DFT results

parallel-aligned WSe2 bilayer with the top layer shifted halfway from AbA BcB to AbA CaC stacking, biaxially strained by +4%, stacking written from the bottom layer up, anion sites capitalized by optB86b-vdW (remark: not checked against measurements; sensitive to the choice of valence shells) -> total energy referenced to the AbA BcB-stacked structure 18.80 meV per unit cell, interlayer spacing d (between the facing atomic planes) 3.254 Å
parallel-aligned MoS2 bilayer with the top layer shifted halfway from AbA BcB to AbA CaC stacking, biaxially strained by -1%, stacking written from the bottom layer up, anion sites capitalized by HSE06-D3(BJ) on r2SCAN+rVV10 geometries (remark: not checked against measurements; sensitive to the layer spacing, which this method didn't relax) -> total energy referenced to the AbA BcB-stacked structure 24.59 meV per unit cell
parallel bilayer of WS2 with its upper layer shifted 5/12 of the cell's long diagonal from AbA AbA stacking, at +1% biaxial strain, sites lettered from the bottom, anions in capitals, AbA BcB is at 1/3 by r2SCAN+rVV10 (remark: not checked against measurements) -> total energy referenced to the AbA BcB-stacked structure 8.20 meV per unit cell, interlayer spacing d (between the facing atomic planes) 3.183 Å, out-of-plane potential difference (top minus bottom, in vacuum) -35.9 mV
a bilayer of WSSe (Se-W-S from the bottom) on MoSe2 in AbA CaC stacking, sites lettered from the bottom, anions in capitals, strained to a common lattice by RPA@PBEsol on r2SCAN+rVV10 geometries (remark: not checked against measurements; sensitive to the layer spacing, which this method didn't relax) -> total energy referenced to the AbA BcB-stacked structure -0.81 meV per unit cell
a bilayer of H-MoSTe (Te-Mo-S from the bottom) on WSe2 midway between AbA BcB and AbA CaC stacking, sites lettered from the bottom, anions in capitals, strained to a common lattice by r2SCAN+rVV10 (remark: not checked against measurements) -> total energy referenced to the AbA BcB-stacked structure 10.59 meV per unit cell, interlayer spacing d (between the facing atomic planes) 3.599 Å, out-of-plane potential difference (top minus bottom, in vacuum) -1456.0 mV
parallel bilayer of MoSe2 with its upper layer shifted 1/6 of the cell's long diagonal from AbA AbA stacking, at +4% biaxial strain, sites lettered from the bottom, anions in capitals, AbA BcB is at 1/3 by r2SCAN+rVV10 (remark: not checked against measurements) -> total energy referenced to the AbA BcB-stacked structure 54.06 meV per unit cell, interlayer spacing d (between the facing atomic planes) 3.587 Å, out-of-plane potential difference (top minus bottom, in vacuum) -9.8 mV